First-principles data

Compound  Space group  System  Method  Remark  Result
TiN  Fm-3m  ordered Nb-for-Ti substitution (1 per 8 Ti sites), neutral Ti7NbN8 cell of symmetry Fm-3m, in tension along [100], other stresses relaxed  DFT (PBEsol)  not checked against measurements; earlier instabilities weren't tested; the pure host has one before its peak  ideal tensile strength (first maximum of the true stress) 35.3 GPa; ε_eng at peak tensile stress 12.5 %
SiH3CH3/CoSi2(111) (Si-terminated) with 3.4 EtCp/nm² preadsorbed  -  supercell area of 1.49 nm²  rev-vdW-DF2  this method missed its lab check on clean surfaces; the layer has a lower arrangement that the search missed; the clean surface's cell may differ in width  change in adsorption energy relative to the clean surface (positive = weaker binding) -0.04 eV
non-crystalline In–Ga–Zn oxide with [In]:[Ga]:[Zn] = 1:4:1  -  O atom (neighbours Ga at 1.83 Å (which has 4 O), Ga at 1.87 Å (5 O), Ga at 1.97 Å (6 O)), defect-free quenched configuration #2, spectral broadening 1 eV, measured ZnO peak used as the energy calibration standard  r2SCAN with a full core hole  not checked against measurements; a learned potential made the glass  X-ray absorption cross-section σ at O K-edge peak 1 of 4 1.26 Mb; cross section at the 2nd of 4 maxima in the O K-edge NEXAFS 0.71 Mb; O K-edge absorption cross section at the 3rd of 4 peaks 0.82 Mb; maximum cross-section of the 4th of 4 peaks in the O K-edge absorption spectrum 0.40 Mb
ordered Hf0.5Zr0.5O2  Pc  strontium–lanthanum defect pair (SrHf–LaZr), ordered alloy, lowest-energy configuration for each charge state  HSE06 hybrid DFT  the supercell may bias an open shell's anisotropy; not checked against measurements  ΔE_f (q = 0) at a hydrostatic volume change ΔV/V_0 = -1.5% 578 meV; ΔE_f (q = 0) at a hydrostatic volume change ΔV/V_0 = +1.5% -564 meV; formation energy at -2% (001) biaxial strain relative to the unstrained crystal, q = 0 924 meV; formation energy at +2% (001) biaxial strain relative to the unstrained crystal, q = 0 -918 meV; ΔE_f (q = 0) at -1% strain under uniaxial stress along [100] 61 meV; ΔE_f (q = 0) at +1% strain under uniaxial stress along [100] -68 meV
O_i at the SiO2/GaN interface for both polarities of GaN  -  0.8 Å into the amorphous SiO2 from interface 1, the Ga face, (0001), of GaN against SiO2, bonded to 2 Ga + 1 Si at charge +1, bonded to 1 Ga + 1 Si at charge -2  HSE06 hybrid DFT  one site in one model; shallow levels aren't counted; the defect moves or rebonds away from this site  stable charge state q at E_F = E_V (GaN) 1 e; most stable defect charge when the Fermi energy is at the bottom of the GaN conduction band -2 e
amorphous In-Ga oxide (In:Ga = 2:1)  -  O atom (bonded to 1 In and 2 Ga at 1.98 to 2.05 Å), defect-free, quenched sample 8  r2SCAN with semicore states  such values missed their lab check; a learned potential made the glass  NQCC C_Q for ¹⁷O 5.24 MHz
alpha-Al2O3  -  gold substituting for aluminum (AuAl), charge +1, spin 1/2, about C1 symmetry, nucleus: Au with 6 O at 1.97 to 2.16 Å, part of the defect and with the most spin  r2SCAN on HSE06 geometries  transition-metal guests' couplings missed their lab check; the orbital term is left out, and may be large  ¹⁹⁷Au Fermi contact term a_iso -87.3 MHz; ¹⁹⁷Au hyperfine anisotropy parameter (A_∥ − a_iso)/2 18.7 MHz
zinc-blende ZnS  F-43m  interstitial Si  r2SCAN with HSE06 band edges  a lower state may be missing; the guest may have taken a host atom's site; the host's gap may be too narrow  (2+/0) thermodynamic transition level above the valence band edge 1.81 eV; (2+/0) thermodynamic transition level below the conduction band edge 1.56 eV